DFT results

Compound  Symmetry  Theory  Result
Zr₄AuZnC₂  P-6m2, hexagonal  r²SCAN  field gradient Vzz (C) 0.07 ×10²¹ V/m²
LiSr2Pt2Al  Ibam  r²SCAN  field gradient Vzz (Pt) 10.3 ×10²¹ V/m²; field gradient's asymmetry (Pt) 0.62
RbTlHg₂Cl₆  C2/c, monoclinic  r²SCAN+rVV10  field gradient Vzz (Hg) -48.0 ×10²¹ V/m²; field gradient's asymmetry (Hg) 0.12; quadrupole coupling size (Hg) 449 MHz; highest NQR line (Hg) 225 MHz
TcAuAl₂  P4/mmm, tetragonal  r²SCAN  field gradient Vzz (Tc) -1.09 ×10²¹ V/m²; field gradient's asymmetry (Tc) 0.00; quadrupole coupling size (Tc) 3.41 MHz; highest NQR line (Tc) 0.568 MHz; field gradient Vzz (Au) 34.0 ×10²¹ V/m²; field gradient's asymmetry (Au) 0.00
Li₂AgOsCl₈  P-1, triclinic  r²SCAN+rVV10  field gradient Vzz (Os) -13.4 ×10²¹ V/m²; field gradient's asymmetry (Os) 0.30; quadrupole coupling size (Os) 278 MHz; highest NQR line (Os) 141 MHz
SrAu₂In₆  P4/mmm, tetragonal  r²SCAN  field gradient Vzz (Au) -20.3 ×10²¹ V/m²; field gradient's asymmetry (Au) 0.00
PdPtSb  Pnma, orthorhombic  r²SCAN  field gradient Vzz (Pt) -6.46 ×10²¹ V/m²; field gradient's asymmetry (Pt) 0.60
SrIrSiN  P4/nmm, tetragonal  r²SCAN  field gradient Vzz (Ir) 32.3 ×10²¹ V/m²; field gradient's asymmetry (Ir) 0.00
Ti₂Ni₂RhIrAl₂  P-4m2, tetragonal  r²SCAN  field gradient Vzz (Ir) 0.66 ×10²¹ V/m²; field gradient's asymmetry (Ir) 0.79; quadrupole coupling size (Ir) 13.0 MHz; highest NQR line (Ir) 7.16 MHz
Y3Au2In2  Cmmm  r²SCAN  field gradient Vzz (Au) 37.6 ×10²¹ V/m²; field gradient's asymmetry (Au) 0.26; quadrupole coupling size (Au) 498 MHz; highest NQR line (Au) 252 MHz
HfPt₂Zn₂  Fddd, orthorhombic  r²SCAN  field gradient Vzz (Pt) -6.61 ×10²¹ V/m²; field gradient's asymmetry (Pt) 0.10
Ag₃AuZn₃  Cmmm, orthorhombic  r²SCAN  field gradient Vzz (Au) -3.51 ×10²¹ V/m²; field gradient's asymmetry (Au) 0.71; quadrupole coupling size (Au) 46.4 MHz; highest NQR line (Au) 25.1 MHz
ordered Ba₀.₅Sr₀.₅Pt  P-6m2, hexagonal  r²SCAN  field gradient Vzz (Pt) -40.8 ×10²¹ V/m²; field gradient's asymmetry (Pt) 0.00
CaPt₂Cu₃  P6/mmm, hexagonal  r²SCAN  field gradient Vzz (Pt) -9.27 ×10²¹ V/m²; field gradient's asymmetry (Pt) 0.00
Pd₅PtBi₂  Pbam, orthorhombic  r²SCAN  field gradient Vzz (Pt) -17.7 ×10²¹ V/m²; field gradient's asymmetry (Pt) 0.03; field gradient's asymmetry (Bi) 0.21
La₃Au₃Bi₄  I-43d, cubic  r²SCAN+rVV10  field gradient Vzz (Au) -2.87 ×10²¹ V/m²; field gradient's asymmetry (Au) 0.00
BaPtSn₂Si  I4mm, tetragonal  r²SCAN  field gradient Vzz (Pt) -11.4 ×10²¹ V/m²; field gradient's asymmetry (Pt) 0.00
La₂Pt₄AuAl₃  P-4m2, tetragonal  r²SCAN  field gradient Vzz (Au) 0.05 ×10²¹ V/m²; field gradient's asymmetry (Au) 0.00
Pt₃Au₂Ga₈  Cmmm, orthorhombic  r²SCAN  field gradient Vzz (Au) 7.96 ×10²¹ V/m²; field gradient's asymmetry (Au) 0.13; quadrupole coupling size (Au) 105 MHz; highest NQR line (Au) 52.8 MHz
Pb₃HgI₆Br₂  C2/m, monoclinic  r²SCAN+rVV10  field gradient Vzz (Hg) -7.08 ×10²¹ V/m²; field gradient's asymmetry (Hg) 0.30; quadrupole coupling size (Hg) 66.2 MHz; highest NQR line (Hg) 33.6 MHz
SrIrO4  Pbcm  r²SCAN  field gradient Vzz (Ir) -52.2 ×10²¹ V/m²; field gradient's asymmetry (Ir) 0.19
V₂Pd₆Au  C2/m, monoclinic  r²SCAN  field gradient Vzz (Au) -16.8 ×10²¹ V/m²; field gradient's asymmetry (Au) 0.29
FeAuTe4  C2/m  r²SCAN+rVV10  field gradient Vzz (Au) -15.5 ×10²¹ V/m²; field gradient's asymmetry (Au) 0.10; quadrupole coupling size (Au) 205 MHz; highest NQR line (Au) 103 MHz
Cs₃Cu₂HgF₉  C2, monoclinic  r²SCAN+U  field gradient Vzz (Hg) -2.04 ×10²¹ V/m²; field gradient's asymmetry (Hg) 0.83
RhIr₄  I4/m, tetragonal  r²SCAN  field gradient Vzz (Ir) -0.98 ×10²¹ V/m²; field gradient's asymmetry (Ir) 0.16; quadrupole coupling size (Ir) 19.3 MHz; highest NQR line (Ir) 9.71 MHz
Ta₄Nb₄Pt  I4/mmm, tetragonal  r²SCAN  field gradient Vzz (Pt) 24.4 ×10²¹ V/m²; field gradient's asymmetry (Pt) 0.00
CsCdIrBr₆  P312, trigonal  r²SCAN+rVV10  field gradient Vzz (Ir) 1.38 ×10²¹ V/m²; field gradient's asymmetry (Ir) 0.00; quadrupole coupling size (Ir) 27.2 MHz; highest NQR line (Ir) 13.6 MHz
SrPdPtGa₅  Imm2, orthorhombic  r²SCAN  field gradient Vzz (Pt) 4.57 ×10²¹ V/m²; field gradient's asymmetry (Pt) 0.76
MgIrTaO₆  P4₂nm, tetragonal  r²SCAN  field gradient Vzz (Ir) 26.3 ×10²¹ V/m²; field gradient's asymmetry (Ir) 0.23
NbPtB  Cmcm, orthorhombic  r²SCAN  field gradient Vzz (Pt) -10.7 ×10²¹ V/m²; field gradient's asymmetry (Pt) 0.23
HfZrMoPt  P4mm, tetragonal  r²SCAN  field gradient Vzz (Pt) -29.0 ×10²¹ V/m²; field gradient's asymmetry (Pt) 0.00
Ca2NiIrZn  Imm2  r²SCAN  field gradient Vzz (Ir) -24.7 ×10²¹ V/m²; field gradient's asymmetry (Ir) 0.60; quadrupole coupling size (Ir) 487 MHz; highest NQR line (Ir) 258 MHz